Simulation summary

amorphous HfO2 on amorphous InGa3Zn2O8, O atom (bonded to 2 Ga at 1.80 to 1.91 Å and 1 Zn at 1.95 Å; 2.7 Å from the defect's centre; 5.6 Å into the amorphous InGa3Zn2O8 from the other interface) at an O vacancy with added N (charge 0; spin moment 1 μB; 6.4 Å into the amorphous InGa3Zn2O8 from the interface) in a stack by r2SCAN ΔSCF on HSE06 geometries (remark: atoms' shifts narrowly missed their lab check; one small model of the interface; the mean of any spin-split line) → core-level O 1s binding-energy shift (relative to the mean line inside the amorphous InGa3Zn2O8 without the defect) -0.05 eV
amorphous In-Zn-O with In:Zn = 2:1, O atom (bonded to 3 In; to 3 In and 1 Zn without the defect; 3.74 Å from the defect) at interstitial H (charge -1; as H on metal; nearest metals Zn at 1.6 Å, Zn at 1.7 Å, In at 2.9 Å, In at 3.3 Å and Zn at 3.6 Å) by DFT (r2SCAN) (remark: such values missed their lab check; a learned potential made the glass; usually not the lowest form at this charge; includes a lasting rearrangement of the glass) → quadrupole coupling C_Q of ¹⁷O 5.27 MHz, field-gradient asymmetry η 0.39
monoclinic hafnia, Rh_i, charge +2, spin 1/2, about Ci symmetry, nucleus: O with 4 Hf at 2.18 to 2.28 Å, 2.61 Å from the atom with the most spin, mean of 2 alike by r2SCAN on HSE06 geometries (remark: in a test radical the isotropic part was over 25% off the all-electron value) → isotropic ¹⁷O hyperfine coupling a -45.5 MHz, axial ¹⁷O hyperfine coupling b (A∥ = a + 2b) -13.0 MHz
wurtzite AlN with Mg on 16.7% of the cation sites and Zr on 16.7% of the cation sites, (0001) film at 0% biaxial strain, one quasi-random Al32Mg8Zr8N48 cell, lowest unconstrained path found for polarization reversal in 48 formula units by HSE06 on r2SCAN+rVV10 geometries (remark: not checked against measurements) → switching barrier 58.5 meV per formula unit